At the scalar-relativistic r²SCAN level, an isolated system of one neutral oxygen atom and one neutral rhenium atom (screened-to-unscreened ratio of the internuclear potential, for the lowest state found) (remark: not checked against measurements; lacks spin-orbit coupling, which matters here) shows a screening function φ(1.4 Å) of -0.000443 and a screening function φ(1.5 Å) of -0.000821.
According to transition-state theory on ωB97M-V//r²SCAN+rVV10, the etch step (*N)Si(OH)3 + HF(g) → *NH + SiF(OH)3(g) (HF breaking the last Si-N back bond; once the site has reacted with 2 H2O) on β-Si3N4(0001) passivated by 6.0 NH2 and 6.0 NH per nm² (periodic surface cell, 1.50 nm² in area) (remark: r2SCAN+rVV10 missed its lab check on barriers; a higher saddle may lie on the way; a lower path may exist) has a log10 of the reaction rate per free site (s⁻¹) from the gas at 1 Torr and 250 °C of -2.7, a log10 of the reaction rate per free site (s⁻¹) from the gas at 1 Torr and 600 °C of -0.6, a log10 of the rate constant (s⁻¹) from the adsorbed state at 25 °C of -9.1, a log10 of the rate constant (s⁻¹) from the adsorbed state at 250 °C of 0.4 and a log10 of the rate constant (s⁻¹) from the adsorbed state at 600 °C of 5.4.
At the r²SCAN ΔSCF on r²SCAN+rVV10 geometries level, a Si atom (bonded to 2 H, and to O of the surface) of intact adsorbed SiH2 on hydroxylated α-Al2O3(0001) surface with 15.3 bridging OH groups per nm² (adsorbed at a surface density of 0.73 × 10¹⁴ per cm²) (remark: its lab check passed, but had no case like this) shows a binding energy Eb of the silicon 2p3/2 level with respect to the vacuum level of the surface without adsorbates (calibrated to one measured line) of 104.13 eV.
At the r²SCAN-D4//ωB97X-D3(BJ) level, the splitting of a free IrOCl2 molecule into neutral IrCl2 and O fragments (remark: not checked against measurements) shows a bond dissociation energy (BDE) at 0 K of 4.65 eV.
At the ωB97M-V//ωB97X-D3(BJ) level, gaseous Ge(GeH3)Cl3 (name: trichloro(germyl)germane) shows a Cl 3p character of the added electron's orbital in the geometry-optimised anion of 38 %, a Ge 4p character of the added electron's orbital in the geometry-optimised anion of 30 %, a Ge 4s character of the added electron's orbital in the geometry-optimised anion of 24 % and an RMS orbital radius of the additional electron in the relaxed negative ion of 2.3 angstrom.
According to transition-state theory on RPBE//r²SCAN+rVV10, the reaction S (adatom) + Si (top layer) → S (top layer) + Si (adatom) (an adatom's exchange into the top layer) on bare Si(001)-(2×1) surface, biaxial strain +1.5% (slab model with a 2.44 nm² lateral cell) (remark: not checked against measurements; a bare dimer is flat rather than buckled in some state; a higher saddle may lie on the way; a structure isn't fully relaxed; its electronic state is in doubt; on this stretched face a flat dimer may be lower; the path was followed in a higher electronic state) has a log10 of the rate coefficient for crossing the barrier, in s⁻¹, at 400 °C of 0.4, a log10 of the rate coefficient for crossing the barrier, in s⁻¹, at 600 °C of 3.4, a log10 of the rate coefficient for crossing the barrier, in s⁻¹, at 800 °C of 5.2 and a log10 of the rate coefficient for crossing the barrier, in s⁻¹, at 1000 °C of 6.5.
At the harmonic transition-state theory on rev-vdW-DF2 level, the reaction MoCp(CO)* → Mo(CO)* + (Cp)* on Mo(111) (remark: this method missed its lab check on barriers) shows a log10 k_fwd (s⁻¹) at 200 °C of 5.7, a log10 k_fwd (s⁻¹) at 300 °C of 7.0, a log10 k_fwd (s⁻¹) at 400 °C of 7.8 and a log10 of the reverse rate constant in s⁻¹ at 300 °C, per site at unit coverages of 8.5.
According to r²SCAN+rVV10, MoCl5 adsorbed on amorphous Ta2O5 with 4.7 OH/nm² (1.27 nm² of surface per supercell) (remark: includes a surface proton's move; one patch of a glass that a learned potential made; the slab has a lower form) has a shortest molybdenum–oxygen distance, from the molecule to the surface of 1.81 angstrom, a shortest chlorine–hydrogen distance, from the molecule to the surface of 1.95 angstrom, a maximum Mo-Cl bond elongation upon adsorption of 10 % and a q_Bader of the adsorbed molecule of -0.46 e.
According to r²SCAN + Boltzmann transport, C11b MoSi2(110) with a flat, clean surface (primitive surface cell) (remark: this method missed its lab check on pure metals) has a 1 − p, with p the Fuchs specularity parameter (0 for specular reflection) of 0.000, a resistivity size-effect coefficient per surface, Δρ × t, thick-film limit, average over current directions of 0.00 μΩ cm nm, a (ρ_film − ρ0)·t/2 for a thick film with two identical surfaces, j ∥ [1-10] of 0.00 μΩ cm nm, a (ρ_film − ρ0)·t/2 for a thick film with two identical surfaces, j ∥ [001] of 0.00 μΩ cm nm, a drift-momentum loss fraction 1 − p on electron scattering, as calculated before relaxation (specular = 0) of 0.000 and a Δρ·d per surface, thick-film limit, p = 0 of 91.77 μΩ cm nm.
At the r²SCAN-D4/SMD//B3LYP-D4 level, the attack of water that breaks the Ge–Ge bond of the SiGe cluster model GeH(GeH3)(SiH3)-GeH3 in the aqueous phase (pure water, 3 explicit water molecules added, direct reaction, no adduct formed) (remark: this method missed its lab check; a lower path may exist; ωB97M-V's barriers for Ge and SiGe are far above those from measured etch rates) shows a Gibbs free energy barrier at 25 °C (largest rise from the reactants or any preceding minimum) of 179.2 kJ/mol and a log10 of the Eyring rate constant per bond (s⁻¹) in pure water at 25 °C of -18.6.
At the rev-vdW-DF2//PBE0-D3(BJ) level, the gas-phase reaction Al(CH3CH(CH2)CH3)F2 → Al(CH3)F2 + CH3CHCH2 (remark: the same calculation in ωB97M-V missed its lab check on main-group barriers) shows a one-step enthalpy of activation, 298 K of 135.8 kJ/mol.
At the rev-vdW-DF2//r²SCAN+rVV10 level, the reaction SiH4(g) + Cl* → H* + SiH3Cl(g) (exchange with a surface group; the two bonds swap partners) at a surface Si atom on Cl-terminated Si(111) (slab model with a 1.15 nm² lateral cell) (remark: not checked against measurements) shows an activation energy from the adsorbed state of 1.99 eV, an ETS − E(separated reactants) of 1.85 eV, an energy barrier of the reverse surface reaction, from adsorbed products of 2.10 eV and an Ea,overall incl. desorption (largest energy increase from any state to a later one) of 1.99 eV.
According to r²SCAN-D4/SMD//B3LYP-D4, the B(OH)F-OSi(OH)3 + HF + H3O⁺ reaction in water (B-O cleavage, borosilicate glass cluster model) (associative route in 1 M pre-associated etchant with 3 extra explicit solvent waters, an alternative to the lowest-lying route located) (remark: this method missed its lab check; rough, as a constrained structure stands in for a saddle) has a Gibbs free energy barrier at 25 °C (largest rise from the reactants or any preceding minimum) of 49.2 kJ/mol.
According to r²SCAN, the Vac_O–S_O complex in alpha-quartz SiO2 [P3221] (net spin moment: 0 μB for charge 0, 1 μB for charge -1) (remark: the same atoms are lower as another defect; from an extrapolated curve; such values missed their lab check) has an E(q = -1, Req of q = 0) − E(q = -1, Req of q = -1) of 1.55 eV and a S (q = -1, from the q = 0 geometry) of 49.
According to scalar-relativistic ωB97M-V, an isolated system of one neutral barium atom and one neutral lutetium atom (lowest state identified, atoms colliding head-on, vs. initial relative kinetic energy) (remark: not checked against measurements) has a r_min at 1 eV of 2.546 angstrom, a r_min at 3 eV of 2.252 angstrom, a r_min at 10 eV of 1.917 angstrom, a r_min at 30 eV of 1.601 angstrom, a r_min at 100 eV of 1.274 angstrom and a r_min at 300 eV of 1.002 angstrom.
According to HSE06, t-ZrO2:Ca (P42/nmc) with 6.25% Ca on the cation sublattice and 3.12% charge-compensating V_O on the O sublattice (fully relaxed, single Zr30Ca2O62 SQS) (remark: not checked against measurements; the tetragonal cell is distorted, and is tetragonal only on average) has a shortest cell edge in the pseudocubic setting of 5.110 angstrom, an intermediate pseudo-cubic cell parameter of 5.112 angstrom and a largest pseudocubic lattice parameter of 5.167 angstrom.